Simulation summary

| compound | space group | system | theory | remark | result |
|---|---|---|---|---|---|
| tetragonal CaNi2Ga2 | I4/mmm | neutral V_Ca defect, 25-atom supercell, referenced to the pure elements | HSE | doubtful: it includes the strain energy of another functional's geometry | defect formation energy 3.30 eV |
| tetragonal CsNaPo | P4/nmm | - | LDA | - | lowest optical phonon at the zone centre (negative if imaginary) 39.79 cm⁻¹ |
| HgZn2S3 | - | slab model of the (11-20) surface, about 8 Å thick, orientation given in the ordered crystal's axes, with selenium in place of the outermost sulfur | r²SCAN | - | calculated smallest direct gap 1.966 eV |
| triclinic Ca3Au8Si3 | P-1 | neutral Si_Au defect (site 4 of 4), 28-atom simulation cell | GGA-PBEsol | - | density of states within about 0.4 eV of the Fermi level 0.356 states/eV per atom |